Computed values

α-cristobalite SiO2(101) with 4.9 single silanols per nm², band of the Si-O stretch of OH bonded to Si (mixed with the motion of the slab's own bonds; bend of OH bonded to Si; the higher in wavenumber of 2 such; one mode per cell) at the reacting site after the step O-H* + HfCl4 → O-HfCl3* + HCl, 1.6 nm² cell / DFT-PBEsol (remark: not checked against measurements; the product may have lower forms; rough, from few k-points) / I_IR per cell (in-plane, x + y): 35 km/mol
clean Si(001)-2×1, band of the bend of SiH bonded to C and two Si (mixed with the C-Si stretch of SiH2 bonded to C and Si; skeletal bend at C bonded to four Si; the 2nd highest in wavenumber of 3 such; one mode per cell) at the reacting site after the step Si2H6(g) → Si2H5* + H* (at the two atoms of one dimer (bare Si and bare C)), 2.4 nm² cell / r2SCAN+rVV10 (remark: not checked against measurements; this method's intensities are noisy on Si and Ge, and weak ones by twofold or more; the product may have lower forms) / IR intensity per cell from the dynamic dipole normal to the surface: 1.7 km/mol
hydroxylated α-Al2O3(0001), with 15.3 bridging OH per nm², band of the scissor of SiH2 bonded to Cl and O (mixed with the wag of SiH2 bonded to Cl and O; one mode per cell) at the reacting site after the step O-H* + SiH2Cl2 → O-SiH2Cl* + HCl, 1.4 nm² cell / rev-vdW-DF2 (remark: not checked against measurements; the product may have lower forms) / IR intensity per cell from the dynamic dipole normal to the surface: 71 km/mol
amorphous Si3N4 with 4.3 F and 4.3 NH per nm², band of the N-H stretch of weakly hydrogen-bonded NH bonded to two Si (one mode per cell), cell area 1.2 nm² / rev-vdW-DF2 (remark: not checked against measurements; one small patch, and a learned potential made the glass) / IR intensity per cell from the dynamic dipole normal to the surface: 15 km/mol
clean AlN(10-10), band of the N-H stretch of NH bonded to three Al (one mode per cell) at the reacting site after the step N2H4(g) → N2H3* + H* (at two bonded surface atoms (bare Al and bare N)), cell area 1.2 nm² / DFT-PBEsol (remark: not checked against measurements; the product may have lower forms) / IR intensity per cell from the dynamic dipole normal to the surface: 2.0 km/mol
bare Ru(0001), band of the antisymmetric Mo-O stretch of O bonded to Mo and Ru (one mode per cell) at the reacting site after the step MoO2Cl2 → MoO2Cl* + Cl*, 1.0 nm² cell / DFT-PBEsol (remark: not checked against measurements; the product may have lower forms) / IR intensity per cell from the dynamic dipole normal to the surface: 0.0 km/mol
fluorinated rutile GeO2(110), with 5.6 terminal F and 5.6 bridging F per nm², band of the skeletal bend at Ge bonded to two F and four O (mixed with the symmetric Ge-F stretch of F bonded to two Ge; 3 modes per cell), cell area 1.1 nm² / DFT-PBEsol (remark: not checked against measurements; rough, from few k-points) / I_IR per cell (in-plane, x + y): 0.0 km/mol
hydroxylated monoclinic HfO2(-111), with 2.3 terminal OH, 2.3 bridging OH and 2.3 H2O per nm², band of the wag of OH2 bonded to Hf (mixed with the rock of OH2 bonded to Hf; the higher in wavenumber of 2 such; 3 modes per cell), 1.3 nm² cell / rev-vdW-DF2 (remark: not checked against measurements) / IR intensity per cell from the dynamic dipole normal to the surface: 190 km/mol
OH/H-terminated Ge(100)-(2×1) (one of each per dimer, all OH on the same side of the dimer row), band of the O-H stretch of OH bonded to Ge (4 modes per cell), cell area 1.3 nm² / rev-vdW-DF2 (remark: not checked against measurements) / IR intensity per cell from the dynamic dipole normal to the surface: 58 km/mol
H-passivated 4H-SiC(0001) with one H per top-layer Si atom, band of the bend of SiH bonded to three C (6 modes per cell) at the reacting site after the step Si-H* + SiMe3(NMe2) → Si-SiMe3* + HNMe2, cell area 1.0 nm² / DFT-PBEsol (remark: not checked against measurements; the product may have lower forms; less sure, as it couples to atoms that were held) / IR intensity per cell from the dynamic dipole normal to the surface: 0.0 km/mol
hydroxylated MgO(111), with 13.1 bridging OH per nm², band of the symmetric Hf-Cl stretch of Cl bonded to Hf (mixed with the motion of the slab's own bonds; one mode per cell) at the reacting site after the step O-H* + HfCl4 → O-HfCl3* + HCl, cell area 0.9 nm² / rev-vdW-DF2 (remark: not checked against measurements; the product may have lower forms; less sure, as it couples to atoms that were held) / IR intensity per cell from the dynamic dipole normal to the surface: 36 km/mol